Formula & Symmetry & System & Theory & Result \\
\hline
monazite-type YPO$_{4}$ & - & (010) facet, terminated by a half layer of O over O & DFT-r2SCAN & filled surface states above valence top 0.23 eV; tensile surface stress averaged over directions 2.3 N/m \\
K$_{2}$Zn$_{2}$Si$_{8}$O$_{19}$ & C2 & (100) facet, terminated by O over ZnSiO & DFT-r2SCAN & filled surface states above valence top 0.43 eV; empty surface states below conduction bottom 0.78 eV; tensile surface stress averaged over directions 0.7 N/m \\
SbO(AsO$_{4}$) & P2$_{1}$2$_{1}$2$_{1}$ & (001) facet, terminated by 2 O over Sb & DFT-r2SCAN & filled surface states above valence top 1.18 eV; tensile surface stress averaged over directions -0.6 N/m \\
Lu$_{2}$Ti$_{2}$O$_{7}$ & C2/m & (001) facet, terminated by a half layer of O over Ti & DFT-r2SCAN & filled surface states above valence top 0.94 eV; empty surface states below conduction bottom 1.16 eV; tensile surface stress averaged over directions 0.0 N/m \\
In3PS3 & Pmn21 & (010) surface, ending in InS over S, InS and InP & r2SCAN+rVV10 & filled surface states above valence top 0.23 eV; tensile surface stress averaged over directions 0.4 N/m \\
Ca5Ge3O11 & P-1 & (100) surface, ending in 2 O over Ca (out of CaGe), Ge (out of CaGe) and 2 O & DFT-r2SCAN & filled surface states above valence top 0.21 eV; empty surface states below conduction bottom 0.12 eV; tensile surface stress averaged over directions 0.4 N/m \\
HfZr$_{3}$O$_{8}$ & P$\bar{1}$ & (10$\bar{2}$) facet, terminated by 4 O over 2 O & DFT-r2SCAN & filled surface states above valence top 0.18 eV; tensile surface stress averaged over directions 0.2 N/m \\
zircon-type ScAsO$_{4}$ & - & (100) facet, terminated by O over ScAsO$_{2}$ & DFT-r2SCAN & filled surface states above valence top 0.36 eV; tensile surface stress averaged over directions 2.1 N/m \\